Hf3Te2(001) on an AlAs(100) substrate by r²SCAN+rVV10 => smallest cross-interface atomic separation 3.00 angstrom, interface dipole potential step ΔV -0.693 eV
Pd2B(101) on an InF3(01-12) substrate by r²SCAN+rVV10 => smallest cross-interface atomic separation 1.39 angstrom, interface dipole potential step ΔV -1.90 eV
Au(111) on a LuTaO4(010) substrate by r²SCAN+rVV10 => smallest cross-interface atomic separation 2.70 angstrom, interface dipole potential step ΔV 0.445 eV
rhombohedral LaAlO3(01-12) on a SiO2(001) (P43212) substrate by r²SCAN+rVV10 => smallest cross-interface atomic separation 1.57 angstrom
In(101) on a rhombohedral GeTe(11-20) substrate by r²SCAN+rVV10 => smallest cross-interface atomic separation 2.74 angstrom, interface dipole potential step ΔV -0.634 eV
Mo2N(001) on an orthorhombic SrZrO3(010) substrate by r²SCAN+rVV10 => smallest cross-interface atomic separation 2.14 angstrom, interface dipole potential step ΔV 0.944 eV
In(101) on an orthorhombic CsPbBr3(010) substrate by r²SCAN+rVV10 => smallest cross-interface atomic separation 3.07 angstrom, interface dipole potential step ΔV -0.532 eV
fcc Co(100) on a tetragonal ZrO2(001) substrate by r²SCAN+rVV10 => smallest cross-interface atomic separation 2.03 angstrom, interface dipole potential step ΔV -0.159 eV